a free-standing (001) film of 4 cation layers cut from polar orthorhombic (Pca21) Hf0.5Zr0.5O2, polar axis c, Hf and Zr in alternate planes, with 1 × (F⁻ added on the positive face and O replaced by F on the negative face) per 26 Å² cell by one-shot HSE06 on r²SCAN+rVV10 orbitals and geometries (remark: not checked against measurements; rough, as the bare film leaves this phase) → energy of reaction of HF with the clean slab to give surface charges and H2O, per charge pair (negative if downhill) -1.238 eV
substrate-free ZrO2 film with a thickness of 3 cation layers, cut parallel to the (001) plane of the polar Pca21 crystal, polar axis c, with 1 × (OH⁻ added on the positive face and H⁺ added on the negative face) per 27 Å² cell by HSE06 on r²SCAN+rVV10 geometries (remark: not checked against measurements; rough, as the bare film leaves this phase) → E_ads per charge pair put on the faces of the bare film by taking up H2O (negative if favourable) -0.344 eV